First-principles data

Al3In2RhY3 [P-62m, No. 189] | LDA (remark: doubtful) | N(E) within ~0.2 eV of E_F 0.417 states/eV per atom
Li2BaSiTe3Se [Cm, No. 8] | r2SCAN | lowest zone-centre optic mode frequency (negative when imaginary) 49.76 1/cm
Sn2Pb3SeTe4 [I4mm, No. 107] | HSE06 | calculated electronic band gap 0.52 eV
Co2AsPO8 [P-1, No. 2] | HSE06+D3(BJ) | volume per atom 9.6 Å3/atom
MgCd4S2Se3 [R3m] | PET-MAD-S 1.6 (machine-learned potential) | heat of formation -0.94 eV/atom
ZrCu5P [P4/mmm], on the lattice of ZrIr5P | r2SCAN | N(E) within ~0.2 eV of E_F 0.669 states/eV per atom
Sn3GeO8 [Pmmm] | HSE06 | volume per atom 11.4 Å3/atom
AuCs2I [P4/mmm, No. 123] | PBEsol | C13 7.81 GPa | C33 23.84 GPa | C44 8.17 GPa | ν (Hill average) 0.243 | longitudinal wave velocity of the polycrystalline aggregate 2.026 km s⁻¹ | speed of sound (shear waves, polycrystal) 1.180 km s⁻¹